ωB97M-V/C-PCM//B3LYP-D4 run on Si-C bond breaking by aqueous F⁻ etchant on SiC or SiCO (both represented by the Si(OH)3-CH2SiH3 cluster), no further explicit waters, etchant at 1 mol/L, associative path (remark: this method missed its lab check; with so few waters the separated reactants lie too high, so the etchant seems too reactive) finished: free energy of the pre-reaction complex with respect to the isolated reactants at 25 °C = -33.0 kJ mol⁻¹, ΔG of TS1 for Si-F bond formation at 25 °C with respect to the separate reactants = -9.4 kJ mol⁻¹, G_rel of the intermediate (adduct, 25 °C, separated reactants as reference) = -26.6 kJ mol⁻¹, ΔG(isolated reactants → transition state 2) for Si–C cleavage accompanied by H transfer at 25 °C = 50.6 kJ mol⁻¹, G_rel of the product complex (25 °C, reference: infinitely separated reactants) = -91.5 kJ mol⁻¹
PBEsol (partly with r²SCAN force constants) + T-matrix and Boltzmann transport run on gallium monoarsenide, Re incorporated on the Ga sublattice (Re_{Ga}), neutral, 1e20 defects/cm³ (remark: the same calculation in r2SCAN missed its lab check; from a small supercell, whose images affect the defect strongly) finished: phonon thermal conductivity at 200 K = 34.0 W/m·K, phonon thermal conductivity at 400 K = 18.5 W/m·K, phonon thermal conductivity at 600 K = 12.6 W/m·K
optB88-vdW//rev-vdW-DF2 run on reaction Mo(N(CH3)2)4(g) + 2 CH3CH(CH3)OH(g) → Mo(s) + 2 CH3C(CH3)O(g) + 4 HN(CH3)2(g) (remark: this method missed its lab check, putting depositions too far uphill) finished: E_elec(products) − E_elec(reactants) = 0.07 eV, reaction Gibbs energy at 200 °C with all gaseous species at partial pressures of 1 bar = -2.43 eV, reaction Gibbs energy at 300 °C with all gaseous species at partial pressures of 1 bar = -2.92 eV, reaction Gibbs energy at 400 °C with all gaseous species at partial pressures of 1 bar = -3.41 eV
r²SCAN + Boltzmann transport with a constant mean free path run on ScNi2 [Fd-3m], r2SCAN structure (remark: not checked against measurements) finished: transverse ordinary magnetoresistance Δρ/ρ_0 (three-axis mean, B × mean free path = 100 T·nm) = 1.6 %, transverse ordinary magnetoresistance Δρ/ρ_0 (three-axis mean, B × mean free path = 1000 T·nm) = 58 %, longitudinal orbital MR ratio [ρ(B) − ρ(0)]/ρ(0) at Bℓ = 100 T nm, three-axis mean = 0.96 %, longitudinal orbital MR ratio [ρ(B) − ρ(0)]/ρ(0) at Bℓ = 1000 T nm, three-axis mean = 21 %
harmonic transition-state theory on r²SCAN+rVV10//rev-vdW-DF2 run on *SiCl3I → *SiCl3 + *I on t-WSi2(112) (tetragonal phase, Si-terminated) (remark: the same calculation in rev-vdW-DF2 missed its lab check on barriers) finished: log10(k_f/s⁻¹) at 200 °C = 7.9, log10(k_f/s⁻¹) at 300 °C = 8.7, log10(k_f/s⁻¹) at 400 °C = 9.3, log10 of the reverse rate constant in s⁻¹ at 300 °C, per site at unit coverages = -7.1, log10 of the reactive sticking probability at 300 °C = -3.7
LAK on r²SCAN geometries run on low-density amorphous structure of InGaZnO4 at 5.24 grams per cubic centimetre, In atom (neighbours O at 2.04, 2.17, 2.20 and 2.42 Å; H at 1.79 Å; nearest metal Zn at 3.03 Å; 1.79 Å from the defect) at interstitial H (charge -1; as H on metal; nearest metals In at 1.8 Å, In at 2.8 Å, Ga at 3.0 Å, Zn at 3.2 Å and In at 3.3 Å) (remark: such values missed their lab check, which had only other elements; a learned potential made the glass; usually not the lowest form at this charge; includes a lasting rearrangement of the glass) finished: ¹¹⁵In NQCC (C_Q) = -439 MHz, EFG asymmetry parameter η = 0.25
HSE06//r²SCAN+rVV10 run on initially clean monoclinic ZrO2(-111) with 6.8 HBr per nm² adsorbed, 1.33 nm² cell (remark: a rebuilt layer, which a real surface needn't reach) finished: shift of the vacuum level from the unmodified surface, relative to the potential deep in the slab = 1.68 eV
HSE06 at r²SCAN's lattice run on zinc monoxide, O-site vacancy adjacent to a H interstitial (V_{O}–H_{i}), charge +1, C3v symmetry, local vibrational mode: the 2nd highest of 2 (remark: the H fills the vacancy) finished: harmonic wavenumber for a supercell of 72 lattice sites with single-k-point sampling = 717 cm^-1
HSE06-D3(BJ)//r²SCAN+rVV10 run on dimerized Si0.5Ge0.5(100) with OH at the Si end and H at the Ge end of each dimer, on alternating sides of the row, etch step (*Ge)2(*GeH)Si(OH) + HCl(g) → (*Ge)2(*GeH)SiCl + H2O(g) (HCl replacing OH), at the Si that starts bonded to O at 1.66, Ge at 2.39, Ge at 2.39 and Ge at 2.46 Å, whose 1.66 Å bond breaks, 1.22 nm² cell (remark: its k-points omit Γ, so the gap may be too wide; one random arrangement of the alloy) finished: bottom of the slab's unoccupied states relative to vacuum at the end of the step, with any evolved gas removed = -3.25 eV
r²SCAN-D4//ωB97X-D3(BJ) run on the gas-phase ion-pair formation e⁻ + EtNH2 → CH2NH2⁺ + CH3⁻ + e⁻, parent molecule: ethylamine (remark: not checked against measurements) finished: thermochemical threshold at 0 K = 9.71 eV
rev-vdW-DF2 run on α-diboron trioxide (remark: not checked against measurements; has imaginary modes) finished: formation energy (from α-boron and O₂ gas) = -2.48 eV per atom
ωB97X-D3(BJ) run on gaseous InFCl, name: chlorofluoroindium finished: Hirshfeld partial charge on indium = 0.61 e, Hirshfeld partial charge on fluorine = -0.36 e, Hirshfeld partial charge on chlorine = -0.25 e, Hirshfeld spin density on In = 0.71, Hirshfeld spin density on F = 0.11, Hirshfeld spin density on Cl = 0.18
transition-state theory on ωB97M-V//r²SCAN+rVV10 run on amorphous SiO2 with 4.1×10¹⁴ OH/cm², tricarbonyl(trimethylenemethane)ruthenium adsorbed on a full inhibitor layer of butanoic acid (bound by nPrCOOH + OH* → C4H7O2* + H2O; 3.4 per nm²), less one molecule per cell,, 1.45 nm² cell (remark: not checked against measurements; one patch of a glass that a learned potential made; the slab has a lower form; with estimated vibrations) finished: Arrhenius activation energy of molecular desorption at 250 °C = 0.55 eV, log10(k_des/s⁻¹) for molecular desorption at 150 °C = 11.0, log10(k_des/s⁻¹) for molecular desorption at 250 °C = 12.3
PBEsol + Landauer transport run on the Σ11 (113)[1-10] symmetric tilt grain boundary in rock-salt ZrN (remark: the same calculation in r2SCAN missed its lab check on pure metals' clean boundaries) finished: resistance-area product = 4.43 fΩ m², ⟨R⟩, average electron reflection probability = 83.1 %, Landauer conductance per unit cross-sectional area = 0.1877 ×10¹⁵ S/m²
transition-state theory on r²SCAN-D4//PBE0-D3(BJ) run on gas-phase reaction PCl3 + H2O → PCl2(OH) + HCl (remark: not checked against measurements; the barrier from the reactants' complex may be much higher) finished: decadic logarithm of the rate per molecule (s⁻¹) at T = 200 °C with 100 Pa of the co-reactant = -14.5, decadic logarithm of the rate per molecule (s⁻¹) at T = 300 °C with 100 Pa of the co-reactant = -11.5, decadic logarithm of the rate per molecule (s⁻¹) at T = 400 °C with 100 Pa of the co-reactant = -9.4
optB88-vdW//PBE0-D3(BJ) run on gas-phase reaction NH2CH2CH2NH2 → CH2CHNH2 + NH3 (remark: the same calculation in ωB97M-V missed its lab check on main-group barriers) finished: enthalpy barrier at 298 K for one step = 270.4 kJ mol⁻¹
PBEsol run on magnesium- and tantalum-codoped wurtzite AlN, with 16.7% and 8.33% of cation sites occupied, respectively, stress-free, one quasi-random Al36Mg8Ta4N48 cell, lowest unconstrained path found for polarization reversal in 48 formula units (remark: not checked against measurements) finished: energy barrier for polarization reversal = 78.4 meV per formula unit
ωB97X-D3(BJ) run on TS of the GeCl3 + HCl abstraction channel in the gas-phase reaction of H atoms with GeCl4, doublet path finished: magnitude of the imaginary vibrational frequency = 1060 cm^-1, Hirshfeld fragment charge (first reactant) = -0.04 e, net spin population (α − β) on the first reactant moiety = 0.48
rev-vdW-DF2 run on ZrCp adsorbed on Si-terminated ZrSi2(021) (axes c < a < b) (remark: this method missed its lab check) finished: formation energy, ΔE_form, using solid Zr, CH4 gas and H2 gas as references = 2.74 eV
PBE0-D3(BJ)/SMD//B3LYP-D4 with no outer waters run on aqueous conversion of [CrOF4(H2O)] (distorted octahedral, singlet) to [CrOF4] (square pyramidal, singlet), balanced by liquid water (remark: not checked against measurements) finished: ΔG°(25 °C) = 0.6 kJ mol⁻¹
a collision-limit estimate on CCSD(T)//PBE0-D3(BJ) run on gas-phase reaction AuMe(PEt3) → AuMe + PEt3 (remark: not checked against measurements) finished: upper-limit estimate of log10(k_∞ / s⁻¹) at T = 200 °C = -3.6, upper-limit estimate of log10(k_∞ / s⁻¹) at T = 300 °C = 0.2, upper-limit estimate of log10(k_∞ / s⁻¹) at T = 400 °C = 2.8
r²SCAN+rVV10 run on a free-standing (101) film of 8 cation layers cut from polar orthorhombic (Pca21) HfO2, polar axis c, with 1 × (F⁻ added on the positive face and O replaced by F on the negative face) per 36 Å² cell (remark: not checked against measurements) finished: mean cation–anion bond length in cation layer 7 (numbered from the positively polarized face) = 2.127 Å, mean cation–anion bond length in cation layer 8 (numbered from the positively polarized face) = 2.046 Å
a collision-limit estimate on r²SCAN-D4//PBE0-D3(BJ) run on gas-phase reaction NiCl2(NH2Me) → NiCl2 + MeNH2 (remark: not checked against measurements) finished: upper-limit estimate of log10(k_∞ / s⁻¹) at T = 200 °C = 2.4, upper-limit estimate of log10(k_∞ / s⁻¹) at T = 300 °C = 4.9, upper-limit estimate of log10(k_∞ / s⁻¹) at T = 400 °C = 6.7
PBEsol on r²SCAN geometries run on nickel monosilicide [Pnma], Li diffusing by the vacancy mechanism, on Si's site, paired with a vacancy of Si, axes b < a < c (remark: not checked against measurements) finished: solute–vacancy binding energy (positive = attractive) = -0.10 eV
r²SCAN-D4//ωB97X-D3(BJ) run on entrance-channel complex of the gas-phase RhCl(CO)2 + N2H4 → Rh(NH2)2Cl(CO)2 oxidative addition, singlet (remark: not checked against measurements) finished: enthalpy relative to the separated reactants at 298 K = -161.8 kJ mol⁻¹
rev-vdW-DF2 run on surface-hydroxylated α-Al2O3(0001) with bridge-bonded OH at an areal density of 15.3 nm⁻², band of the O-Si stretch of SiH3 bonded to O (mixed with the antisymmetric deformation of SiH3 bonded to O; skeletal bend at Al bonded to six O; one mode per cell) at the reacting site after the step O-H* + SiH3(NSi2H6) → O-SiH3* + disilazane, 1.4 nm² cell (remark: such values missed their lab check in r2SCAN+rVV10; the product may have lower forms) finished: harmonic vibrational wavenumber ν̃ = 919 cm^-1
RPBE//rev-vdW-DF2 run on the reaction SiH2N(CH3)2* → SiHN(CH3)2* + H* on Si-terminated hexagonal MoSi2(10-11) (remark: the surface itself rearranges) finished: activation energy from the adsorbed reactant = 0.03 eV
HISS run on structural model 3 of the Si(001)/SiO2 interface, Si dangling bond (backed by three Si, a model of the Pb1 centre) with added F near the interface, 1.1 Å into the Si from interface 1 (remark: one site in one model; the site was built around H, so may be tight; a lower structure may be missing; not checked against measurements) finished: passivation energy E_pass vs. molecular F2 (E_F = E_v + E_g/2 of Si, exothermic if negative) = -4.80 eV, passivation energy with HF, releasing 1/2 H2 (negative if exothermic, Fermi level at Si midgap) = -1.76 eV
ωB97M-V//ωB97X-D3(BJ) run on gas-phase dissociative ionization e⁻ + WF5(OEt) → WF5 + OEt⁺ (rearranged) + 2 e⁻ (remark: not checked against measurements) finished: thermochemical threshold at 0 K = 10.00 eV
r2SCAN run on copper at the (11-24)[1-100] symmetric tilt grain boundary in hcp ruthenium, substituting on the most compressed Ru site, one solute atom per 0.65 nm² (remark: this method missed its lab check) finished: segregation energy relative to a substitutional site in bulk Ru (negative = favorable segregation) = -0.24 eV
RPBE on r²SCAN geometries run on K interstitial in a-Ru50Ta50, relaxed from the largest voids, mean over sites (remark: not checked against measurements; a learned potential made the glass) finished: solution energy relative to bulk K = 5.54 eV, solution energy at the saddle point of the lowest-barrier hop, relative to bulk K = 6.82 eV
ωB97M-V/C-PCM//B3LYP-D4 with no outer waters run on Cl⁻ binding to [PtCl(H2O)3]⁺ in water (giving [PtCl2(H2O)2] + H2O) (remark: the same calculation in ωB97M-V/SMD missed its lab check) finished: log K for binding at 25 °C = 13.9